Computed values

Within r²SCAN on HSE06 geometries, Ge on La's site in hexagonal La2O3 (P-3m1) (charge 0, spin 1/2, about C3v symmetry) (remark: this charge is never the stable one) is found to have a net spin on all the Ge atoms of 0.43 electrons, a net spin on all the La atoms of 0.07 electrons and a net spin on all the O atoms of 0.51 electrons.

Within HSE, an iridium substitutional on silicon in zinc-blende Si0.5Ge0.5 (F-43m) (an ordered alloy, charge 0, spin 1/2, about C3v symmetry) is found to have a net spin on all the Ge atoms of 0.42 electrons, a net spin on all the Ir atoms of 0.31 electrons and a net spin on all the Si atoms of 0.26 electrons.

The hydrogen–vacancy complex (H(i)–V(Ge)) in alpha-quartz GeO2 (P3121) (charge 0, spin 1/2, about C1 symmetry) was studied in HSE, where its net spin on all the Ge atoms equals -0.01 electrons, its net spin on all the H atoms equals 0.00 electrons and its net spin on all the O atoms equals 1.01 electrons.